[HISS] a C vacancy near the interface of SiO2 on the polar faces of 4H-SiC (model 3), 0.7 Å into the 4H-SiC from interface 2, the C face, (000-1), of 4H-SiC against SiO2, at a site bonded to 4 Si, Fermi level at the VBM of 4H-SiC, against graphite (remark: one site in one model; the defect moves or rebonds away from this site; not converged with the cell's size; not checked against measurements): formation energy, charge state +2 = -0.34 eV
[r²SCAN] amorphous indium gallium zinc oxide with an atomic ratio of In:Ga:Zn = 2:1:3, O atom (neighbours Zn at 2.03 Å (which has 4 O), In at 2.10 Å (5 O), Zn at 2.17 Å (5 O), In at 2.17 Å (6 O); 3.36 Å from the defect) at an O vacancy (charge 0; the missing O was bonded to 2 In and 2 Zn; nearest metals Zn at 1.4 Å, In at 1.8 Å, Zn at 1.9 Å, In at 2.5 Å and In at 3.5 Å) (remark: not checked against measurements; a learned potential made the glass; with the core hole its sign may differ): initial-state chemical shift of the O 1s binding energy from its mean in the defect-free film = -0.24 eV, initial-state O 1s core-level binding energy shift relative to the same atom in the defect-free structure = -0.23 eV
[harmonic transition-state theory on rev-vdW-DF2] reaction Si3H8* → SiH3SiHSiH3* + H* on Ru/Si-terminated CsCl-type RuSi(110) with 2.1 trimethylenemethane (tmm) per nm² preadsorbed, 0.97 nm² cell, tmm: trimethylenemethane (remark: this method missed its lab check on clean surfaces' barriers; the surface itself rearranges; a bond is so stretched that an adsorbate may be little more than its pieces; the layer rearranges into a higher form than its reference, and a lower one may exist; the barrier may be far too high, as the path may not begin at the reactant's lowest pose): log10 of the reverse rate constant in s⁻¹ at 300 °C, per site at unit coverages = 6.8
[r2SCAN on r2SCAN+rVV10 geometries] bare α-Al2O3(0001), C atom (bonded to 3 H and N; one of 6 alike) of intact adsorbed Al(NMe2)3, coverage 0.73 per nm² (remark: partly dissociated, with a bond stretched by over 18%): ground-state QTAIM charge of C = 0.35 e, Bader atomic charge q(C) in the core-hole final state, hole charge counted = -0.78 e, increase in the adsorbate's Bader electron population with the core hole (an overestimate of the charge transfer) = 0.11, range (max − min) of C 1s shifts over like atoms in the initial-state approximation = 0.22 eV
[r2SCAN+rVV10] monoclinic (P21/c) Hf0.5Zr0.5O2 with Al on 6.25% of the cation sites and W on 3.12% of the cation sites, stress-free, one quasi-random Zr15Hf14Al2WO64 cell (remark: not checked against measurements): ΔE relative to the polar Pca2_1 phase = -32.7 meV per formula unit
[r²SCAN] a-In-Ga-O (cation ratio In:Ga = 1:5), O atom (bonded to 1 In and 2 Ga; 2.72 Å from the defect) at an O vacancy holding two H (charge +2; as one H on metal and a hydroxyl; the missing O was bonded to 1 In and 2 Ga; nearest metals Ga at 1.8 Å, Ga at 1.9 Å, In at 2.5 Å, Ga at 3.2 Å and Ga at 3.6 Å) (remark: not checked against measurements; a learned potential made the glass; without the cell's charged background, about 0.2 eV higher per unit of positive charge; with the core hole its sign may differ): initial-state chemical shift of the O 1s binding energy from its mean in the defect-free film = -0.06 eV, initial-state O 1s core-level binding energy shift relative to the same atom in the defect-free structure = 0.29 eV
[r2SCAN+rVV10] individual magnesium atom adsorbed on Si(111) whose outermost atoms are each terminated by one fluorine atom (remark: an idealized termination): d_min(adatom–F) at the lowest-energy adsorption site = 2.05 angstrom, adatom height at the lowest-energy site, relative to the outermost atom of the clean surface = 0.93 angstrom, magnitude of the adatom's Hirshfeld magnetic moment (spin only) at the lowest-energy site = 0.72 μB
[rev-vdW-DF2] α-cristobalite SiO2(101) with 4.9 single silanols per nm², band of the Hf-Cl stretch of Cl bonded to Hf (mixed with the Hf-O stretch of OH bonded to Hf and Sn; one mode per cell) at the reacting site after the step Sn-O-H* + HfCl4 → Sn-O-HfCl3* + HCl (earlier: SnCl4 binds at O-H and loses Cl as HCl, then H2O replaces the grafted group's Cl with OH, releasing HCl (three times)), 1.6 nm² cell (remark: the product may have lower forms): average bond length for the stretching mode = 2.326 angstrom
[r2SCAN on HSE06 geometries] Al1 N1, Ge atom occupying an Al lattice site neighboring a Be atom occupying an Al lattice site, charge +1, spin 1/2, about C1 symmetry, nucleus: N with 4 Al at 1.89 to 1.90 Å, 2.89 Å from the atom with the most spin (remark: in a test radical the isotropic part was over 25% off the all-electron value): ¹⁴N Fermi contact hyperfine constant = 4.50 MHz, axial part b of the ¹⁴N hyperfine interaction (A∥ = a_iso + 2b) = 2.91 MHz
[HSE06 on r2SCAN geometries] amorphous indium gallium zinc oxide with an atomic ratio of In:Ga:Zn = 3:1:1, Zn atom (bonded to 4 O; 2.51 Å from the defect) at an O vacancy (charge 0; the missing O was bonded to 2 In and 2 Zn; nearest metals In at 1.6 Å, In at 1.8 Å, Zn at 2.3 Å, Zn at 2.5 Å and Zn at 3.2 Å) (remark: such values missed their lab check; a learned potential made the glass; includes a lasting rearrangement of the glass): ⁶⁷Zn quadrupolar coupling constant C_Q = 26.7 MHz
[B3LYP-D4/C-PCM] second saddle point on the path by which water cleaves the Si–O bond of the SiO2 model compound SiF3-OSi(OH)3 in aqueous solution, 4 further explicit waters, in pure water, associative path; at this point: H transfer: silicon–oxygen separation along the bond to the leaving group = 1.645 angstrom, magnitude of the imaginary wavenumber = 290 1/cm
[binary-encounter-Bethe (BEB) theory on Hartree-Fock orbitals with an ωB97M-V threshold] gaseous SiCl3Br, name: bromotrichlorosilane (remark: this method missed its lab check): maximum of the total ionization cross section σ_ion(E) for electron collisions = 15.0 Å²
[DD-PBE0 on HSE06 geometries] zinc-blende SiC, Fe atom occupying a Si lattice site, 3C polytype, charge +2, spin 1, about Td symmetry, nucleus: Si with 4 C at 1.87 to 1.92 Å, 3.11 Å from the atom with the most spin, mean of 12 alike (remark: may be spin-contaminated): Voronoi spin population of the atom = 0.012 electrons
[optB88-vdW//rev-vdW-DF2] the reaction Al(CH3)3* → Al(CH3)2* + CH3* on Al/Ni-terminated NiAl(110) precovered with 3.2 PF3 per nm², 0.94 nm² cell (remark: the same calculation in rev-vdW-DF2 missed its lab check on clean surfaces' barriers; it may split as it lands): energy barrier for the surface reaction from the adsorbed initial state = 0.15 eV
[HISS] an N dangling bond (backed by two Si) near the interface of Si3N4 on the polar faces of Al0.25Ga0.75N, 4.8 Å into the amorphous Si3N4 from interface 2, the N face, (000-1), of Al0.25Ga0.75N against Si3N4, total charge 0, reaction: N-H + H′2 → N-H′ + HH′ (remark: one path at one site in one model; more than one step, with one saddle converged; HSE06 and r2SCAN have different tops; not checked against measurements): energy of the transition state with respect to a lone neutral passivated site and a free H2 molecule = 1.62 eV
[DFT-LDA] La/Mo co-substituted Pca2₁ HfO2 (La on 12.5% of cation sites, Mo on 6.25% of cation sites), stress-free, one quasi-random Hf26La4Mo2O64 cell, single domain, axis 1 the long one and 3 along the polarization as counted from fluorite (remark: not checked against measurements): e33 piezoelectric coefficient = -1.77 C m⁻², e31 piezoelectric coefficient = -1.65 C m⁻², e32 piezoelectric coefficient = -1.21 C m⁻², e15 piezoelectric coefficient = -0.11 C m⁻², e24 piezoelectric coefficient = 0.76 C m⁻²